r²SCAN run on Nb2PtCu in P4/mmm, #123 finished: incompressibility = 208 GPa
r²SCAN run on cadmium pyroborate (Cd2B2O5) in P-1, #2 finished: incompressibility = 110 GPa
r²SCAN run on Mg3Pt2In in Fd-3m, #227 finished: incompressibility = 94 GPa
r²SCAN run on americium(III) chloride (AmCl3) in P6_3/m, #176 finished: incompressibility = 39 GPa